First-principles data

According to r²SCAN, Cl at the Σ = 9 (221)[1-10] symmetric tilt grain boundary in bcc W (solute in place of W, solute density per area 1.11 nm⁻²) has a d_min(Cl-W) of 2.40 Å, a Bader charge on the chlorine solute of -0.82 e and an extra boundary-normal displacement of the grains compared with the clean boundary (positive = expansion) of 0.00 Å.